* monoclinic HfO₂, palladium replacing hafnium, charge -3, spin 1/2, about C1 symmetry, nucleus: O with 2 Hf at 1.95 to 2.02 Å and 1 Pd at 2.15 Å, 2.15 Å from the atom with the most spin: HSE06 hybrid DFT isotropic ¹⁷O HFCC -56.8 MHz, ¹⁷O anisotropic hfi parameter (A∥ − a)/2 -7.86 MHz, nuclear quadrupole coupling constant of ¹⁷O -1.13 MHz, asymmetry of the EFG tensor 0.21, atomic spin population (Voronoi partitioning) 0.052 electrons, net s-electron spin within the atom's projector augmented-wave sphere 0.006 electrons
* amorphous In-Zn oxide (In:Zn = 2:1), Zn atom (bonded to 4 O; 3.48 Å from the defect) at an O vacancy (charge +2; the missing O was bonded to 4 In; nearest metals In at 2.4 Å, In at 2.5 Å, In at 2.5 Å, In at 2.7 Å and Zn at 3.5 Å): HSE06 on r2SCAN geometries (remark: such values missed their lab check; a learned potential made the glass) ⁶⁷Zn quadrupole coupling constant (C_Q) 29.4 MHz
* reaction Si3H8* → SiH3SiH2* + SiH3* on Ni-terminated δ-Ni2Si(100) (axes b < a < c) precovered with 2.9 PF3 per nm², slab cell with a surface area of 1.05 nm²: optB88-vdW//rev-vdW-DF2 (remark: the same calculation in rev-vdW-DF2 missed its lab check on clean surfaces' barriers; the layer rearranges into a higher form than its reference, and a lower one may exist; an adsorbate has partly split; it may split as it lands; the barrier may be too low, as DFT didn't follow the whole path) forward activation barrier from the adsorbed reactant 0.30 eV
* GaN(0001), with OH on three in four of the top Ga atoms and H2O on the rest, etch step *Ga + *OH + HF(g) + NH3(g) → *Ga-F + H2O(g) + NH3(g) (HF turning OH into H2O, with NH3 as the proton's relay), 1.05 nm² cell: r2SCAN+rVV10 (remark: the polar slab has an unscreened field; the saddle covers only a later part of the step; the saddle may be that of another motion; the surface is metastable, as it has a lower form) zero-point correction to the activation barrier (from an intermediate) -0.07 eV, difference in zero-point vibrational energy between the transition state and the separated reactants 0.27 eV
* zinc-blende GaAs in F-43m, Si on As's site next to a vacancy of Ga, in its lowest form at each charge: r2SCAN meta-GGA (remark: the pair may not be bound) lowest eigenvalue of the elastic dipole tensor in charge state -3, with the Fermi level at the VBM (positive for lattice expansion) -9.8 eV, intermediate principal component of the defect elastic dipole in charge state -3, Fermi energy at the valence-band maximum, positive for a defect that expands the host -3.8 eV, highest elastic dipole principal value for the defect with charge -3, Fermi level at the top of the valence band (expansion positive) -3.8 eV
* gas-phase ion-pair formation e⁻ + NbF4(NHMe) → NbF3(NHMe)⁺ + F⁻ + e⁻: CCSD(T)//ωB97X-D3(BJ) (remark: not checked against measurements) thermochemical onset at 0 K 9.21 eV
* the reaction HMe-amd* → Me-amd* + H* on Co(0001), HMe-amd: N,N'-dimethylacetamidine, Me-amd: N,N'-dimethylacetamidinate: harmonic transition-state theory on rev-vdW-DF2 (remark: this method missed its lab check on barriers) decadic logarithm of the forward rate coefficient in s⁻¹ at 200 °C 10.0, decadic logarithm of the forward rate coefficient in s⁻¹ at 300 °C 10.7, decadic logarithm of the forward rate coefficient in s⁻¹ at 400 °C 11.2, log10(k_rev/s⁻¹) at 300 °C, per site at unit coverages 5.2, log10 of the reactive sticking probability at 300 °C 0.0
* a free-standing (100) film of 6 cation layers cut from β (C2/m) Ga2O3, indexed on a 12.2 × 3.0 × 5.8 Å cell, 2×1 cell, bare, doped with 2 Zn for Ga and 1 O vacancy per 35 Å² cell, dopants in the second cation layer: r2SCAN+rVV10 (remark: not checked against measurements) average bond-vector distortion on doping, cation layer 1 counted from the dopant side 0.07 angstrom, average bond-vector distortion on doping, cation layer 2 counted from the dopant side 0.60 angstrom, average bond-vector distortion on doping, cation layer 3 counted from the dopant side 0.06 angstrom, average bond-vector distortion on doping, cation layer 4 counted from the dopant side 0.01 angstrom, average bond-vector distortion on doping, cation layer 5 counted from the dopant side 0.00 angstrom, average bond-vector distortion on doping, cation layer 6 counted from the dopant side 0.00 angstrom
* Cp adsorbed on Si-terminated PtSi(011) (axes b < a < c) precovered with 15.8 Si per nm², slab cell with a surface area of 1.58 nm²: rev-vdW-DF2 (remark: this method missed its lab check on clean surfaces; the search may have missed a lower arrangement of the layer) reaction energy of formation from gaseous CH₄ and gaseous H₂ 4.82 eV, change in E_ads with respect to the pristine surface (positive = less strongly bound) 0.04 eV
* amorphous In-Ga-Zn oxide (In:Ga:Zn = 10:1:1), O atom (bonded to 3 In and 1 Zn at 1.98 to 2.22 Å), defect-free, quenched sample 7: LAK on r2SCAN geometries (remark: such values missed their lab check; a learned potential made the glass) ¹⁷O NMR quadrupolar coupling parameter C_Q 0.93 MHz
* Hf₀.₅Zr₀.₅O₂ in the tetragonal P42/nmc structure with Ca replacing 6.25% of the cations, charge-balanced by vacancies on 3.12% of the O sites, coherent with the (001) plane of the polar phase at +2% biaxial strain, in its own most stable orientation, one SQS supercell (Hf₁₅Zr₁₅Ca₂O₆₂): HSE06 on r2SCAN+rVV10 geometries (remark: not checked against measurements; the tetragonal cell is distorted, and is tetragonal only on average) top of the occupied states relative to that of the polar orthorhombic Pca2_1 film, anion-aligned -0.05 eV, CBO with respect to the polar Pca21 film, aligned at the anions 0.53 eV
* H₂O(a) → OH(a) + H(a) on Ru(10-15) precovered with 2.2 trimethylenemethane/nm², 1.35 nm² cell, tmm: trimethylenemethane: harmonic transition-state theory on optB88-vdW//rev-vdW-DF2 (remark: the same calculation in rev-vdW-DF2 missed its lab check on clean surfaces' barriers; the layer rearranges into a lower form than its reference; the layer has a lower arrangement that the search missed; counts from the reactant's rearranged layer; the search may have missed a lower arrangement of the layer) decadic logarithm of the forward rate coefficient in s⁻¹ at 200 °C 7.6, decadic logarithm of the forward rate coefficient in s⁻¹ at 300 °C 8.4, decadic logarithm of the forward rate coefficient in s⁻¹ at 400 °C 9.1